formula & symmetry & method & remark & result \\
\hline
Ba5Sn2As6 (barium tin arsenide) & Pbam & r2SCAN+rVV10 & - & calculated least direct gap 0.23 eV; calculated band gap with spin-orbit coupling 0.19 eV \\
MgInBi intermetallic & Pnma & r2SCAN+rVV10 & - & resistivity times mean free path along worst axis 44.5 ×10⁻¹⁶ Ω m² \\
MnFeN2 & I-42d & r2SCAN & - & magnetic moment 0.25 μB per atom \\
GdIn intermetallic & Pmmm & r2SCAN & - & colour CIELAB (L*) 77; colour CIELAB (a*) -3; colour CIELAB (b*) 1; colour CIELAB (C*) 3 \\
CaMg9Al3 intermetallic & C2/m & r2SCAN & - & colour CIELAB (L*) 92; colour CIELAB (a*) 0.00; colour CIELAB (b*) 0.00; colour CIELAB (C*) 0.00 \\
IrPtZn6 & Pmm2 & r2SCAN & - & states at the Fermi level 0.29 per eV per atom \\
ordered Na0.5Li0.5BeF3 & C2/c & r2SCAN shifted to the HSE06 gap & - & refractive index at long wavelengths 1.32; electronic permittivity 1.75; refractive index at 589 nm 1.33; birefringence at long wavelengths 0.005; birefringence at 589 nm 0.005; Abbe number 140 \\
V2Ir2Pd intermetallic & P4/mbm & r2SCAN & - & mean Bader basin volume (V) 9.1 Å³; mean Bader basin volume (Ir) 18.6 Å³; mean Bader basin volume (Pd) 17.1 Å³ \\
YPt7P2 & I4/mmm & r2SCAN & - & bulk modulus 205 GPa \\
RuPdPt2 intermetallic & P4/mmm & r2SCAN & - & reflectance (450 nm) 73 %; reflectance (550 nm) 76 %; reflectance (633 nm) 78 %; reflectance (650 nm) 78 % \\
Ba2SrTe3 (barium strontium telluride) & P-3m1 & r2SCAN+rVV10 & - & distance to the next valence band 0.00 eV \\
D019 Co3Pt & - & r2SCAN & metallic, and in good metals electrons carry most of the heat & bulk over shear modulus 2.37; longitudinal sound speed 5.28 km/s; transverse sound speed 2.74 km/s; mean sound speed 3.07 km/s; Debye temperature 399 K; minimum lattice thermal conductivity 1.1 W/(m K) \\